DFT results

formula	symmetry	system	theory	result
BaMgO2	Cmcm	-	r²SCAN	volumetric mass density 5.11 g cm⁻³; formation energy with respect to competing phases 74 meV atom⁻¹; cohesive energy (E_coh) 5.15 eV/atom
Nb6OsAl	Pm-3	(100) surface	r²SCAN	r2SCAN molecular adsorption energy of H2O -1.00 eV
BaCo2B2	I4/mmm	-	r²SCAN	volume 15 A^3/atom
Ba4Zn	I4/mmm	-	r2SCAN+rVV10	particle elongation (Gibbs–Wulff construction) 1; flatness of the Wulff construction 1.14; fraction of the Wulff shape covered by the predominant {hkl} family 36 %; ⟨γ⟩_Wulff 0.41 J m⁻²; E_f of a 5 nm nanoparticle 0.091 eV/atom; sphericity of the Wulff shape 0.93
La2AgN	Cmcm	(021) surface	r²SCAN	WF 2.9 eV
CaZrPd2	Fm-3m	-	r²SCAN	shear modulus μ 32 GPa; Young's modulus 87 GPa
rubidium perrhenate	I41/a	neutral Vac_O defect	r2SCAN+rVV10	vacancy-induced change in total magnetic moment 0.00 μ_B
BaRhSn4	Cmcm	(112) surface	RPBE	surface energy γ 0.4 J m⁻²